## Ruddlesden-Popper Sr2TiO4 supercell (4 f.u.) containing 2 La and 2 Na on the Sr sublattice, lowest arrangement found, stress-free, space group Cmm2, the ideal Ruddlesden-Popper cell's axes a ≤ b
DFT-LDA results
remark: the same calculation in PBEsol on the r2SCAN+rVV10 structure missed its lab check
ε_∞,aa: 5.10
clamped-ion permittivity along the b axis: 5.10
optical permittivity ε_∞ along c: 4.66

## *SiH3SiH2 → *SiH3 + *SiH2 on the Si-terminated (10-12) facet of TaSi2
rev-vdW-DF2 results
remark: not checked against measurements
ΔE_r (each adsorbed species calculated separately): -0.34 eV

## gas-phase dissociative electron attachment e⁻ + InMe2(OH) → InMe(OH)⁻ + CH3
CCSD(T)//ωB97X-D3(BJ) results
remark: not checked against measurements
0 K thermochemical limit for the reaction: 0.94 eV

## gas-phase reaction Te(NH2)2 → Te(NH2) + NH2
a collision-limit estimate on ωB97M-V//PBE0-D3(BJ) results
remark: not checked against measurements
log10 of the upper-bound first-order rate constant (s⁻¹) in the high-pressure limit at 200 °C: -6.9
log10 of the upper-bound first-order rate constant (s⁻¹) in the high-pressure limit at 300 °C: -2.6
log10 of the upper-bound first-order rate constant (s⁻¹) in the high-pressure limit at 400 °C: 0.5

## scission of AlH(CH3)I* into Al(CH3)I* and H* on γ-TiAl(110) terminated by Al
r2SCAN+rVV10//rev-vdW-DF2 results
remark: the same calculation in rev-vdW-DF2 missed its lab check; the saddle has no imaginary mode on a rigid slab; the saddle is mainly another motion than the bond's breaking; the slab's lower magnetic state isn't used
activation barrier relative to the adsorbed reactant: 0.05 eV
E_TS − E(gas-phase reactant): -2.05 eV

## (100) HfF4 surface, reaction HfCl4* → Hf vacancy + HfCl4(g) at a top Hf atom (originally bonded to 6 F), 1.52 nm² surface cell
r2SCAN+rVV10 results
remark: not checked against measurements; a state may be metastable
etch product desorption energy: 2.38 eV

## amorphous In-Zn oxide (In:Zn = 2:1), O atom (bonded to 2 In and 2 Zn; 3.67 Å from the defect) at interstitial H (charge -1; as H on metal; nearest metals Zn at 1.6 Å, In at 2.1 Å, In at 3.1 Å, In at 3.6 Å and Zn at 3.6 Å)
r2SCAN meta-GGA results
remark: such values missed their lab check; a learned potential made the glass; usually not the lowest form at this charge
C_Q(¹⁷O): 2.69 MHz
asymmetry η_Q of the quadrupole coupling tensor: 0.66

## SiHBr* dissociation to SiBr* and H* on C54-phase TiSi2(131) with mixed Si/Ti termination (indexed with a < b < c)
rev-vdW-DF2 results
remark: further bonds break past the saddle
r(Si···H) of the scissile bond in the transition structure: 2.20 Å
ν‡ (magnitude of the imaginary frequency, fixed slab): 523 cm-1
Bader charge on the adsorbate in the transition state (net): -0.74 e
ZPE correction to E_a,fwd: -0.08 eV

## P21/c Hf0.5Zr0.5O2, on a (001) polar-phase template at -1% epitaxial strain, in its own energetically favored orientation, one Hf16Zr16O64 quasirandom configuration
HSE06 on r2SCAN+rVV10 geometries results
remark: not checked against measurements
calculated bandgap energy: 5.48 eV

## Co(0001) (clean surface), O atom (in CO; bonded to C) of the adsorbed product of the step Ru(dmbd)(CO)3 → Ru(dmbd)(CO)2* + CO* (dmbd = 2,3-dimethylbutadiene), adsorbed at a surface density of 1.19 × 10¹⁴ per cm²
r2SCAN ΔSCF on r2SCAN+rVV10 geometries results
remark: its lab check passed, but had no case like this; the product may have lower forms
O 1s binding energy (referenced to the Fermi level, calibrated to one measured line): 530.81 eV

## zincblende GaP (space group F-43m, No. 216), zinc substitutional on gallium, defects of charge -1 at 1×10²⁰ cm⁻³, 300 K, single-mode relaxation time approximation, no scattering by free electrons or holes
r2SCAN + T-matrix and Boltzmann transport results
remark: this method missed its lab check on dopants that give free carriers; the defect's scattering is probably a little low
phonon frequency f_50 at 50% of the accumulated κ_ph: 2.0 THz
MFP below which phonons contribute 50% of the lattice thermal conductivity: 790 nm

## rutile GeO2 (space group P42/mnm, No. 136), hydrogen at an interstitial site adjacent to a silicon substitutional on germanium, charge +1, atom: Si with 6 O at 1.71 to 2.04 Å, part of the defect
r2SCAN meta-GGA results
ground-state q_Bader(Si): 3.24 e